r²SCAN gives monoclinic Li2CrPaSe4 (P2/m) a nearest neighbours (Cr–Se) of 2.64 Å, a nearest neighbours (Li–Se) of 2.71 Å and a nearest neighbours (Pa–Se) of 2.84 Å.

r²SCAN gives orthorhombic IrPdGe2 (Pmc21) (remark: metallic, and in good metals electrons carry most of the heat) an electronic thermal conductivity by Wiedemann Franz at 300 K of 30 W/(m K), a bulk over shear modulus of 2.07, a longitudinal sound speed of 4.78 km/s, a transverse sound speed of 2.59 km/s, a mean sound speed of 2.89 km/s, a Debye temperature of 343 K and a minimum lattice thermal conductivity of 0.88 W/(m K).